Computed values

compound  symmetry  method  result
ordered Hf$_{0.5}$Ti$_{0.5}$Ta$_{3}$Si$_{2}$  Amm2  PBEsol+DMFT  largest local d moment surviving at long times in the paramagnet 0.100 Bohr magnetons; largest unscreened (instantaneous) d-shell local moment 1.609 Bohr magnetons; QP mass enhancement 1.023
Y$_{2}$VCu$_{3}$  R$\bar{3}$m  PBEsol+DMFT  largest local d moment surviving at long times in the paramagnet 2.882 Bohr magnetons; largest unscreened (instantaneous) d-shell local moment 3.208 Bohr magnetons